{"formula": "ScIn2GaO6", "sg": "R3", "case": "Cd substituting for Ga, 1 in 4", "xc": "DFT-PBE", "substitution energy [eV]": 3.57}
{"formula": "CuH₂", "sg": "P4₂/mnm", "xc": "MS2", "remark": "doubtful: it includes the strain energy of another functional's geometry", "formation energy [eV/atom]": 0.34}
{"formula": "ordered Na₀.₇₅Li₀.₂₅S(112̄0) surface", "sg": "P6̄m2", "case": "8.6 Å film", "xc": "HSE06@PBE", "calculated smallest direct gap [eV]": 2.379}
{"formula": "CoCu(112̄0) surface", "sg": "P6̄m2", "case": "6.1 Å film", "xc": "DFT-PBE", "magnetic moment [μB/atom]": 0.85}
{"formula": "Sc₃InGa₂N₆", "sg": "C2/m", "xc": "DFT-PBEsol", "formation energy [eV/atom]": -1.00}
{"formula": "ordered GaTe₀.₅Se₀.₅", "case": "two-dimensional crystal", "xc": "PBE+D3", "remark": "doubtful", "ionization potential [eV]": 5.59}
{"formula": "BiSbTe₂Se", "sg": "R3m", "case": "two-dimensional crystal, 1 layer", "xc": "PBE+D3(BJ)", "remark": "doubtful", "ionization potential [eV]": 5.53}
{"formula": "ordered ZnSe₀.₅Te₀.₅", "sg": "R3m", "case": "Sb dopant on a Zn site (next to 1 Se and 3 Te), 1 in 14", "xc": "DFT (LDA)", "remark": "doubtful: the moment doesn't fit the electron count, so bands are partly filled on this k-mesh", "net spin moment of the cell [μB]": 0.779, "largest spin moment on one atom [μB]": 0.145}
{"formula": "ordered W₀.₅Mo₀.₅Te₁.₅S₀.₅", "case": "two-dimensional crystal", "xc": "DFT-PBEsol", "energy of mixing from WMoTe4 and WMoS4 as such sheets [meV/atom]": -19.41}
{"formula": "MgZn₂S₃(010) surface", "sg": "Cm", "case": "11.5 Å film", "xc": "optB88-vdW", "electron affinity [eV]": 3.47}
{"formula": "Y₂Sc₃N₅", "sg": "C2/m", "case": "neutral antisite Sc on the Y sublattice, 30-atom cell", "xc": "DFT-PBE", "mean outward shift of the defect site's first shell of neighbours [Å]": -0.066, "largest shift of a host atom [Å]": 0.068}
{"formula": "PdNiGe₂(010) surface", "sg": "Pmc2₁", "case": "12.0 Å film", "xc": "DFT-PBEsol", "density of states within about 0.2 eV of the Fermi level [states/eV per atom]": 0.484}